Computed values

Q: What does PBEsol ΔSCF on r2SCAN+rVV10 geometries give for a surface W atom (bonded to 10 W, and to C and Al of the adsorbate; 0.1 Å above the adsorbate-free surface's top heavy atom) beside reacted AlMe2Cl (split into C2H6Al (on W) and Cl (on W)) on bare W(110) (coverage 0.88 per nm²) (remark: its lab check passed, but had no case like this; other products may be lower)?
A: The W 4f7/2 BE (vs. EF, one-point calibration to experiment) is 31.27 eV and the ΔEB(W 4f7/2) relative to the substrate line is -0.12 eV.